Computed values

formula; symmetry; case; theory; result; observed
Ti₅ON₄; R-3m; -; isotropic Eliashberg theory in r2SCAN; superconducting temperature by isotropic Eliashberg theory 24.7 K; -
Zn₂NBr; Pna2₁; -; r2SCAN with independent particles and HSE06's gap, where absorption reaches 1 per μm; photon energy at which absorption reaches 1 per μm 3.51 eV; -
CaLa₂Te₄; I-42d; -; r2SCAN+rVV10; volume 32 Å³ per atom; -
Rb₂UHfO₆; P4/mmm; -; HSE06; "computed least direct gap 3.40 eV; computed band gap with spin-orbit coupling 3.09 eV"; -
SrLa₃Si₄; Amm2; -; r2SCAN; volume 26 Å³ per atom; -
Li₂MgHgSb₂; I-42d; -; optB86b-vdW; magnetic moment 0.0 μB per atom; -
YMgNi; Cmcm; -; r2SCAN; "mean absorption of a small sphere in water from 700 to 1350 nm 4.4 μm² per μm³; mean absorption of a small sphere in water from 400 to 700 nm 19.2 μm² per μm³"; -
CsBi5S8; C2/m; -; r2SCAN+rVV10; volume 29 Å³ per atom; -
AlTeBr3Cl4; P3; -; r2SCAN+D4; formation energy -1.1 eV per atom; -
CuGaGe₂P₄; I-4; -; r2SCAN+rVV10; "density 4.35 g/cm³; energy above competing phases -13 meV/atom; cohesive energy 3.93 eV/atom"; -
tetragonal BiOCl; P4/nmm; -; r2SCAN+rVV10; formation energy -1.5 eV per atom; formation enthalpy = -1.268 eV/atom (298.15 K)
Th₂RhSiP; P6₃/mmc; element: Rh; r2SCAN, with a core hole; "mean Rh 3d5/2 binding energy with a core hole 306.99 eV; range of the Rh 3d5/2 binding energies over the sites 0.00 eV"; -
Pb2SiO4; Cm; -; r2SCAN; formation energy -2.0 eV per atom; Pb2SiO4 (phase not stated): formation enthalpy = -1363.1 kJ/mol (298 K)
AuSiSb; Cc; -; r2SCAN+D4; volume 24 Å³ per atom; -
AlB2-type zirconium diboride; -; -; PBEsol; "phonon-limited resistivity at 300 K along the best direction 4.50 μΩ cm; ratio of the highest to the lowest resistivity by direction 1.26; phonon-limited resistivity at 77 K by Ziman's formula 0.22 μΩ cm; rise of the phonon-limited resistivity with temperature at 300 K 0.52 % per K; Drude lifetime of the electrons at 300 K 51.3 fs; plasma energy in PBEsol 4.44 eV"; -
Ga₂Sb₂Te₅; P-3m1; -; r2SCAN+rVV10; volume 32 Å³ per atom; -